α-cristobalite SiO2(101) with 4.9 single silanols per nm², etch step (*O)2(*S)SiF + HF(g) + H2O(g) → (*O)2SiF2 + *SH + H2O(g) (HF breaking the Si-S back bond, with H2O as the proton's relay; S in place of one of the site's O neighbours), 1.63 nm² cell
functional: RPBE//r2SCAN+rVV10
remark: not checked against measurements
co-adsorption energy of both molecules before reaction (negative if bound): -0.64 eV
reaction energy (from the separated reactants to the separated products): 0.62 eV
reaction energy (from the separated reactants to the separated products, at the best site found): 0.56 eV
reaction energy (from the separated reactants to the adsorbed products, before desorption): 0.56 eV
desorption energy of the gaseous product: 0.06 eV